Simulation summary

CaF6Si [R-3, no. 148] by EV93 => CBM effective mass 0.62 mₑ
CuScTe2 [P-4m2] by rev-vdW-DF2 => CBM effective mass 1.28 mₑ
Ge6SnSi3C6 [Pm], +2% biaxial strain in the (001) plane, other dimensions held by DFT-PBEsol (remark: doubtful: the gap is so narrow that the bands may be inverted) => CBM effective mass 0.55 mₑ
HgS4Sn2Zn [R3m, no. 160] by DFT-PBEsol => CBM effective mass 0.71 mₑ
O8ScSe2Tl [P-3m1, no. 164] by DFT-r2SCAN => CBM effective mass 0.66 mₑ
C9H14F6N2O4 [P21] by r2SCAN+D3(BJ) (remark: doubtful) => CBM effective mass 8.91 mₑ
ordered Si0.5Ge0.5C [P3m1, no. 156] by DFT-PBEsol => CBM effective mass 0.38 mₑ
Ag2GeO4Pb [I222, no. 23], at 16 GPa by SCAN => CBM effective mass 0.71 mₑ